Computed values

When *CH3CNC(CH2)CH2 → *CH2C(CH2)NCCH2 + *H on the Co/Si-terminated CoSi2(110) facet is calculated with optB88-vdW//rev-vdW-DF2 (remark: the same calculation in rev-vdW-DF2 missed its lab check; the surface itself rearranges), the activation barrier relative to the adsorbed reactant is 0.68 eV.
When Fe on Al's site in V2AlC in P63/mmc is calculated with optB86b-vdW on r2SCAN geometries (remark: not checked against measurements), the defect formation energy of dissolved Fe, chemical potentials fixed by bulk Fe and bulk Al is 1.12 eV.
When Li on Al's site in GaAl3P4 in P-43m (an ordered alloy, with the pure elements as reservoirs) is calculated with rev-vdW-DF2 with HSE06 band edges (remark: not checked against measurements), the formation energy (EF = Eg/2) is 1.97 eV and the ground-state defect charge for EF − EV = Eg/2 is -2 e.
When a Zr atom (in C6H18N3Zr; bonded to 3 N, and to F and O of the surface) of reacted Zr(NMe2)4 (split into C6H18FN3Zr (with F from the slab, on O and Si) and C2H6N (on Si)) on (101) facet of SiO2 in the α-cristobalite phase capped with 4.9 F per nm² (coverage 0.61 per nm²) is calculated with r2SCAN on r2SCAN+rVV10 geometries (remark: other products may be lower), the Q_Bader of Zr (ground state) is 2.43 e, the q_Bader(Zr) with the core hole (hole charge included) is 2.38 e and the gain in QTAIM electron population of the adsorbate due to the core hole (exaggerates the charge transfer) is 0.22.